{"formula": "clean (110) facet of Mo", "case": "reaction [CHO2]* + MoCl5 → Cl* + [CHO2]MoCl4* at a full inhibitor layer of HCOOH (bound by HCOOH → CHO2* + ½ H2; 7.2 per nm²), 1.54 nm² cell, gas at 10 Pa", "xc": "transition-state theory on optB88-vdW//r2SCAN+rVV10", "remark": "not checked against measurements; each molecule is taken to wait as the bound ion; from a constrained structure, not a true saddle; the constraint may raise the top; with estimated vibrations", "base-10 logarithm of the reverse rate coefficient in s⁻¹ at 400 °C": 10.2}
{"formula": "a-Ga-Zn-O (cation ratio Ga:Zn = 5:1)", "case": "O atom (bonded to 2 Ga and 1 Zn; 3.61 Å from the defect) at interstitial H (charge -1; as H on metal; nearest metals Ga at 1.5 Å, Ga at 2.0 Å, Ga at 3.2 Å, Zn at 3.3 Å and Ga at 3.6 Å)", "xc": "HSE06 on r2SCAN geometries", "remark": "such values missed their lab check; a learned potential made the glass; usually not the lowest form at this charge; includes a lasting rearrangement of the glass", "¹⁷O quadrupolar coupling constant C_Q [MHz]": 5.74}
{"formula": "Cu2Si2Sr", "sg": "I4/mmm, #139", "xc": "r2SCAN + Boltzmann transport", "remark": "this method missed its lab check", "ρa(295 K), phonon-limited [μΩ-cm]": 11.6, "ρph along the c axis at 295 K [μΩ-cm]": 7.66, "average electrical resistivity over crystal directions at 295 K, phonon scattering only [μΩ-cm]": 9.90}
{"formula": "m-hafnia", "case": "Zr_Hf–H_i pair, charge -1, C1 symmetry, local vibrational mode: the 3rd highest of 3", "xc": "r²SCAN", "vibrational frequency in the harmonic approximation [1/cm]": 992}
{"formula": "indium gallium zinc oxide", "sg": "R3m, #160", "case": "point defect P_Ga", "xc": "HSE06", "remark": "a further charge may be stable", "most positive stable charge [e]": 2, "lower end of the stable charge-state range [e]": 0.00}
{"formula": "α-aluminum oxide", "case": "N_O–v_Al pair, charge -1, spin 1/2, about C1 symmetry, nucleus: O with 4 Al at 1.84 to 1.94 Å, 2.42 Å from the atom with the most spin", "xc": "DD-PBE0 on HSE06 geometries", "isotropic ¹⁷O HFCC [MHz]": -12.0, "¹⁷O axial hyperfine parameter b with A∥ = a + 2b [MHz]": -4.62, "¹⁷O NQCC [MHz]": 2.03, "net spin within the atom's Voronoi cell [electrons]": 0.025}
{"formula": "Si(001)-2×1 with H background coverage around the reaction site and one C surface atom at the nearest like site not bonded to that site", "case": "reaction Si2H6(g) → SiH3* + SiH3* (dissociative adsorption) at the two atoms of one dimer (bare Si and bare Si), 2.36 nm² cell", "xc": "r2SCAN+rVV10", "remark": "this method missed its lab check on barriers", "transition-state energy relative to the adsorbed state [eV]": 0.43, "transition state energy with respect to the isolated reactants [eV]": 0.00, "backward reaction barrier [eV]": 2.64, "Ea,overall (largest energy increase from any state to a later one) [eV]": 0.43}
{"formula": "a-In-Zn-O (cation ratio In:Zn = 2:1)", "case": "Zn atom (bonded to 4 O; 3.68 Å from the defect) at an O vacancy (charge 0; the missing O was bonded to 3 In; nearest metals In at 1.6 Å, In at 2.0 Å, In at 2.3 Å, In at 3.6 Å and In at 3.6 Å)", "xc": "LAK on r2SCAN geometries", "remark": "such values missed their lab check; a learned potential made the glass; it may ionize in a larger cell", "⁶⁷Zn C_Q [MHz]": 25.1}
{"formula": "single-atom H adsorbate on free-standing puckered SnSe monolayer", "xc": "HSE06", "remark": "not checked against measurements", "neutral-state formation energy with gaseous H2 as the reference phase [eV]": 1.29}
{"formula": "amorphous 1:3:6 indium-gallium-zinc oxide", "case": "Zn atom (bonded to 3 O; to 4 O without the defect; 2.45 Å from the defect) at an O vacancy (charge 0; the missing O was bonded to 1 In, 1 Ga and 1 Zn; nearest metals Ga at 1.7 Å, In at 1.8 Å, Zn at 2.5 Å, Zn at 3.3 Å and Zn at 3.5 Å)", "xc": "r²SCAN", "remark": "such values missed their lab check; a learned potential made the glass", "⁶⁷Zn C_Q [MHz]": 45.0, "quadrupole asymmetry parameter η": 0.70}
{"formula": "R-type MoSe2 homobilayer with AbA BcB stacking", "case": "under a vertical pressure of 0.5 GPa, sites lettered from the bottom, anions in capitals", "xc": "HSE06 on r2SCAN+rVV10 geometries", "remark": "not checked against measurements", "zone-center VBM energy with the top-side vacuum level set to zero [eV]": -5.563, "layer-projected weight of the valence band maximum (VBM) on layer 1 from the bottom [%]": 47, "layer-projected weight of the valence band maximum (VBM) on layer 2 from the bottom [%]": 53, "energy of the conduction band bottom at K with the top-side vacuum level set to zero [eV]": -3.866, "CBM weight on layer 1 from the bottom [%]": 100, "CBM weight on layer 2 from the bottom [%]": 0.00}
{"formula": "Al substituting for Cu at the asymmetric 37° grain boundary (-4 -3 5)/(-1 0 1) in θ-CuAl2", "case": "lowest arrangement found, 3.47 antisite atoms per nm²", "xc": "PBEsol + Landauer transport", "remark": "the same calculation in r2SCAN missed its lab check on pure metals' clean boundaries", "ASR (area-specific resistance) [fΩ m²]": 0.534, "⟨R⟩, average electron reflection probability [%]": 35.1, "area-normalised Landauer conductance, G/A [×10¹⁵ S/m²]": 0.6561}
{"formula": "gas-phase dissociation InH3(NCMe) → InH3 + MeCN", "case": "NCMe: acetonitrile", "xc": "ωB97M-V//ωB97X-D3(BJ)", "remark": "not checked against measurements", "ΔE_diss(0 K) [eV]": 0.53}
{"formula": "gaseous AlH2Br", "case": "name: bromodihydridoaluminium", "xc": "ωB97M-V without VV10//ωB97X-D3(BJ)", "magnitude of the dipole moment [D]": 1.21}
{"formula": "vacuum-separated HfO2 (001) slab containing 6 cation planes and constructed from the non-centrosymmetric orthorhombic structure (space group Pca2_1)", "case": "polar axis c, 1×2 cell, with 2 × (OH⁻ added on the positive face and H⁺ added on the negative face), doped with 1 Ta for Hf and 1 N for O per 52 Å² cell, dopants in the outermost cation layer at the polarization's negative face", "xc": "one-shot HSE06 on r2SCAN+rVV10 orbitals and geometries", "remark": "not checked against measurements; includes a lasting rearrangement of the host; sensitive to the arrangement of H; the k-mesh can miss a band edge", "ionization potential of the positively poled surface [eV]": 7.61, "ionisation potential at the negatively polarised face [eV]": 8.04, "E_vac − E_CBM at the positive polar face [eV]": 1.99, "electron affinity χ of the negatively poled surface [eV]": 2.42, "calculated Eg (counting any surface states) [eV]": 5.62}
{"formula": "amorphous phase of Al2SiO5", "case": "one Ar atom, at one cell's bottleneck, in a ring of 4 Al, 2 Si and 6 O atoms, centred 1.58 Å from the nearest atom of the undisturbed glass, closest contact Ar to O 2.51 Å, at the transition state", "xc": "r2SCAN+rVV10", "remark": "a learned potential made the glass; bonds of the glass change", "highest harmonic normal-mode frequency of the gas species with the glass network fixed [1/cm]": 320, "harmonic vibrational frequency of the guest's 2nd highest mode with the glass atoms frozen [1/cm]": 250}
{"formula": "Rh_n (n = 5) on an α-cristobalite SiO2(101) slab carrying 4.9 surface Si-CH3 units per nm²", "xc": "r2SCAN+rVV10", "remark": "this method missed its lab check; reactions weren't searched for, so a lower one may exist", "energy of the surface-bond-breaking configuration relative to the lowest-energy intact configuration [eV]": -0.45}
{"formula": "SiBr4–MoSi2(110) adsorption system (tetragonal substrate, molybdenum/silicon surface termination)", "xc": "optB88-vdW//rev-vdW-DF2", "remark": "the same calculation in rev-vdW-DF2 missed its lab check", "adsorption energy E_ads (negative = bound) [eV]": -2.55, "energy of formation from HBr(g), SiH4(g) and H2(g) [eV]": -5.64}
{"formula": "the aqueous cleavage of the Si-N bond of Si(NH2)3-N(SiH3)2 (a cluster model of silicon nitride) by water (helped by H2SO4)", "case": "3 further explicit waters, etchant at 1 mol/L, its parts already together, associative path", "xc": "ωB97M-V/C-PCM//B3LYP-D4", "remark": "this method missed its lab check", "ΔG(TS4) vs. separated reactants (Si–N cleavage, 25 °C) [kJ mol⁻¹]": -31.7, "Gibbs energy ΔG of the post-reactive complex relative to the reactants at infinite separation (25 °C) [kJ mol⁻¹]": -123.1}
{"formula": "silicon", "sg": "Fd-3m, #227", "case": "gold replacing silicon at the Frank partial dislocation bordering an inserted extra plane, Burgers vector 1/3⟨111⟩, line along ⟨110⟩, fault plane (111), core structure: 5/7 ring, with every atom fourfold, one defect per 15.4 Å of line", "xc": "r²SCAN", "remark": "this method missed its lab check", "defect–dislocation binding energy at EF = EV + 0.16 eV, positive for attraction [eV]": 1.79, "defect–dislocation binding energy at EF = EV + 0.42 eV, positive for attraction [eV]": 2.05}
{"formula": "gas-phase dissociation SiMeBr3 → SiBr3 + CH3", "xc": "CCSD(T)//ωB97X-D3(BJ)", "remark": "not checked against measurements", "ΔE_diss(0 K) [eV]": 3.85}
{"formula": "AlAu", "sg": "P2_1/m, #11", "case": "aluminum-on-gold-site plus gold monovacancy pair, cell with β = 92°", "xc": "GGA-PBEsol", "remark": "not checked against measurements", "binding energy for Au vacancy and Al on Au's site (positive = bound) [eV]": 0.15}
{"formula": "niobium trialuminide (211)", "sg": "I4/mmm, #139", "case": "outer planes as cut: Al/Al/Al/Nb at depths of 0.0/0.4/0.8/1.3 Å, axes: 3.8 × 3.8 × 8.6 Å", "xc": "RPBE//rev-vdW-DF2", "remark": "not checked against measurements", "work function Φ [eV]": 4.07}
{"formula": "gaseous WOCl4(NCMe)", "case": "name: (acetonitrile)tetrachlorooxotungsten", "xc": "binary-encounter-Bethe (BEB) theory on Hartree-Fock orbitals with an ωB97M-V threshold", "remark": "not checked against measurements; Hartree-Fock's electronic state may differ from DFT's", "electron-impact TICS at 100 eV [Å²]": 22.2, "electron-impact TICS at 200 eV [Å²]": 17.8, "electron-impact TICS at 500 eV [Å²]": 10.5, "electron-impact TICS at 1000 eV [Å²]": 6.38}
{"formula": "wurtzite ZnO", "sg": "P63mc", "case": "Rh on Zn's site, net spin 2 μB at charge +1 and 3 μB at charge 0", "xc": "r²SCAN", "remark": "one vibration describes it poorly; from an extrapolated curve; such values missed their lab check", "Huang–Rhys factor in charge state +1, starting from the geometry of charge state 0": 26, "Huang–Rhys factor in charge state 0, starting from the geometry of charge state +1": 45}
{"formula": "reaction Rh(C2H4)2(Cp)* → Rh(C2H4)(Cp)* + C2H4* on Rh(111) precovered with 5.1 H per nm²", "case": "1.57 nm² cell", "xc": "rev-vdW-DF2", "remark": "this method missed its lab check on clean surfaces' barriers; a lower path, on which other bonds change too, may exist; only an estimate, as no saddle converged", "energy barrier for the surface reaction from the adsorbed initial state [eV]": 1.17, "transition-state destabilisation relative to the clean surface, both energies referenced to the gas (positive = less stable) [eV]": -0.34}
{"formula": "D513 Ni2Al3(11-20) / 3 O atoms per nm² / D513 Ni2Al3(11-20) junction", "case": "listed from the bottom up, close-packed rows parallel", "xc": "LAK + Landauer transport", "remark": "the same calculation in r2SCAN missed its lab check on sharp joins of pure metals; an idealized interface", "ASR (area-specific resistance) [fΩ m²]": 0.878, "⟨R⟩, average electron reflection probability [%]": 32.6, "area-normalised Landauer conductance, G/A [×10¹⁵ S/m²]": 0.3707}
{"formula": "gas-phase dissociative ionization e⁻ + ZnCl(acac) → ZnCl⁺ + acac + 2 e⁻", "case": "acac: acetylacetonato", "xc": "B2GP-PLYP-D3(BJ)//ωB97X-D3(BJ)", "remark": "not checked against measurements", "thermodynamic threshold (T = 0 K) [eV]": 13.18}
{"formula": "excess nitrogen atom in a-Ta4N5", "case": "in one cell, at the highest saddle of the easiest endless path, with nearby atoms Ta 1.87, Ta 1.93, Ta 2.06 Å away, without zero-point energy", "xc": "r²SCAN", "remark": "not checked against measurements; the glass itself settled at a site, which makes this unsure; a most stable site has a host atom moved to another place, and a lower one may have been missed; an unconverged hop may be higher; exchange with the host's own atoms wasn't searched, and may be easier; for H in metallic glasses such barriers are mostly above the measured ones; a learned potential made the glass", "diffusivity activation energy (Ea) [eV]": 3.80}
{"formula": "stack of α-In2Se3-type Ga2Se3 (fourfold side down), α-In2Se3-type Ga2Se3 (fourfold side down) and α-In2Se3-type Ga2Se3 (fourfold side up) (bottom to top) in AbBcA BaAcB AcBbA stacking", "case": "sites lettered from the bottom, anions in capitals", "xc": "LDA", "remark": "not checked against measurements; rough, as the gap is nearly or fully closed; the LDA lacks long-range dispersion", "binding energy per pair of adjacent layers [meV/Å²]": 10.68}
{"formula": "gas-phase dissociative ionization e⁻ + SiMe(NH2)3 → Si(NH2)3 + CH3⁺ + 2 e⁻", "xc": "CCSD(T)//ωB97X-D3(BJ)", "remark": "not checked against measurements", "thermodynamic threshold (T = 0 K) [eV]": 13.84}
{"formula": "sinoite (disilicon dinitride oxide)", "case": "point defect Ti_Si, charge -2, spin 1, about C1 symmetry, nucleus: Si with 1 O at 1.64 Å and 3 N at 1.65 to 1.75 Å, 3.07 Å from the atom with the most spin", "xc": "HSE06", "remark": "this charge is never the stable one; the ground state is unsure; the isotropic part lacks core polarization", "A_iso(²⁹Si) [MHz]": -23.6, "silicon-29 dipolar hyperfine coupling constant (A∥ − A_iso)/2 [MHz]": -0.82}